Computed values

Q: What does mTASK give for a neutral Pd-on-Si antisite (next to 1 Ir, 4 Ni and 4 Pd) in IrPdNi2Si2 (P4mm) (24-atom cell)?
A: The density of states within about 0.4 eV of the Fermi level is 0.584 states/eV per atom.

Q: What does r2SCAN meta-GGA give for P substituting for Se (site 5 of 5) in Hg6SSe5 (P1) (1 in 10)?
A: The substitution energy is 1.33 eV.

Task: estimate the DFT-LDA result for SrMgBiI (R-3m) (remark: doubtful).
Answer: mean electron effective mass 0.34 m_e

Q: What does HSE06 hybrid DFT give for a (10-10) slab of MgRuAs (P-62m) (17.3 Å film)?
A: The density of states within about 0.2 eV of the Fermi level is 0.355 states/eV per atom.

Task: estimate the r2SCAN meta-GGA result for W3Cr2N5 (P-6m2).
Answer: lattice constant a 2.800 Å and lattice constant c 13.82 Å

Task: estimate the DFT-LDA result for a (010) slab of RbKC2 (Pnma) (14.3 Å film).
Answer: theoretical band gap 2.80 eV

Task: estimate the DFT (PBEsol) result for Te_Mg in MgC2 (P4_2/mnm) (1 in 8).
Answer: substitution energy 4.80 eV

Q: What does SOGGA give for the (100) surface of ThPt2B2C (I4/mmm) (7.6 Å film)?
A: The work function is 4.43 eV.

Q: What does DFT (PBEsol) give for a (100) slab of KAuTe2 (P4/mbm) (16.1 Å film)?
A: The ionization energy is 4.97 eV.

Q: What does PET-OMat-S (machine-learned potential) give for Hf4NiGe4 (C2/m)?
A: The shear modulus (Hill average) is 69.67 GPa, the Young's modulus (Hill average) is 178.1 GPa, the Poisson's ratio (Hill average) is 0.278, the longitudinal speed of sound in a polycrystal is 4.489 km/s, the transverse speed of sound in a polycrystal is 2.489 km/s and the elastic Debye temperature is 318.3 K.

Q: What does HSE12+SOC give for a (010)-oriented film of La3Au2As4 (about 8 Å thick (on the ordered crystal's own axes), with P for the outermost As) (remark: doubtful: this k-mesh is coarse for a metal)?
A: The work function is 3.82 eV.

Q: What does r2SCAN meta-GGA give for MgTi2Pt2CuZn2 (P-4m2)?
A: The density of states within about 0.4 eV of the Fermi level is 0.508 states/eV per atom.

Task: estimate the r2SCAN meta-GGA result for Sr2CrNbO6 (C2/m) (remark: not the ground state).
Answer: lattice constant a 9.647 Å, lattice constant b 5.568 Å and lattice constant c 5.588 Å

Q: What does HSE06 hybrid DFT give for a (101) slab of PtTe (P4_2/mmc) (3.4 Å film) (remark: doubtful)?
A: The density of states within about 0.2 eV of the Fermi level is 0.369 states/eV per atom.

Task: estimate the r2SCAN+SOC result for MgPb4S4Se (C2/m).
Answer: mean electron effective mass 0.24 m_e

Q: What does HSE06 hybrid DFT give for v_O^{0} in Ti8C4NO3 (R-3m) (32-atom cell, from the pure elements) (remark: doubtful: it includes the strain energy of another functional's geometry)?
A: The formation energy is 4.43 eV.